Calculated properties

Q: What does r2SCAN+rVV10 give for MgF2(100) on a Ca4P2O(001) substrate?
A: The work of separation W_sep is 0.92 J m-2, the shortest interfacial contact distance is 2.15 Å and the interfacial dipole shift is 1.55 eV.

Q: What does r2SCAN+rVV10 give for ScF3(100) on a BaSrTi2O6(110) [perovskite (100)] substrate?
A: The work of separation W_sep is 1.54 J m-2, the shortest interfacial contact distance is 2.21 Å and the interfacial dipole shift is 4.33 eV.

Task: estimate the r2SCAN+rVV10 result for Sr(001) on top of Co2Si-structured Ni2Si(101).
Answer: work of separation W_sep 2.14 J m-2, interfacial work of adhesion (bounded above by 2γ of the metal) 0.84 J m-2, contact angle (CA) 0 ° and interfacial separation 1.91 Å

Task: estimate the r2SCAN+rVV10 result for P6/mmm ThIr5(0001) on P63/mmc GaS(0001) (remark: this method failed a lab check: work of separation).
Answer: work of separation W_sep 1.35 J m-2

Task: estimate the r2SCAN+rVV10 result for Au(111) on top of fluorite-structured BaF2(111) (remark: this method failed a lab check: a work of adhesion's change between two substrates).
Answer: work of separation W_sep 0.45 J m-2, interfacial work of adhesion (bounded above by 2γ of the metal) 0.45 J m-2 and contact angle (CA) 129 °

Q: What does r2SCAN+rVV10 give for DyCl3(001) on a SrIn2P2(0001) substrate?
A: The work of separation W_sep is 0.49 J m-2, the shortest interfacial contact distance is 2.67 Å and the interfacial dipole shift is 0.48 eV.

Q: What does r2SCAN+rVV10 give for I41/amd Sn(100) on R-3m CdCN2(01-12) (remark: this method failed a lab check: work of separation)?
A: The work of separation W_sep is 0.49 J m-2.

Q: What does r2SCAN+rVV10 give for cubic La(100) on a Bi2MoO6(100) substrate (remark: this method failed a lab check: work of separation)?
A: The work of separation W_sep is 3.62 J m-2.

Task: estimate the r2SCAN+rVV10 result for Pb(001) on top of FeSi-structured CoSi(110).
Answer: work of separation W_sep 1.23 J m-2, interfacial work of adhesion (bounded above by 2γ of the metal) 0.93 J m-2, contact angle (CA) 0 ° and interfacial separation 1.91 Å

Task: estimate the r2SCAN+rVV10 result for Al(111) on top of rhenium diboride-structured ReB2(11−20).
Answer: work of separation W_sep 3.62 J m-2, interfacial work of adhesion (bounded above by 2γ of the metal) 2.06 J m-2, contact angle (CA) 0 ° and interfacial separation 1.83 Å

Q: What does r2SCAN+rVV10 give for NbB2(0001) on a LiRhO2(0001) substrate (remark: this method failed a lab check: work of separation)?
A: The work of separation W_sep is 1.49 J m-2.

Q: What does r2SCAN+rVV10 give for Im-3m Mo(110) on Pbca ZnAs(010) (remark: this method failed a lab check: work of separation)?
A: The work of separation W_sep is 2.75 J m-2.

Q: What does r2SCAN+rVV10 give for Cmcm TiSi2(010) on I4/mmm Sr4As2O(001) (remark: this method failed a lab check: work of separation)?
A: The work of separation W_sep is 1.28 J m-2.

Task: estimate the r2SCAN+rVV10 result for Pd(110) on a WC(10-10) substrate.
Answer: work of separation W_sep 4.27 J m-2, shortest interfacial contact distance 1.96 Å and contact potential -0.67 eV

Task: estimate the r2SCAN+rVV10 result for PdCoO2(0001) on an AgInO2(01-12) substrate (remark: this method failed a lab check: work of separation).
Answer: work of separation W_sep 2.42 J m-2

Q: What does r2SCAN+rVV10 give for Ta2N(10-10) on a ferroelectric orthorhombic HfO2(100) substrate (remark: this method failed a lab check: work of separation)?
A: The work of separation W_sep is 3.33 J m-2.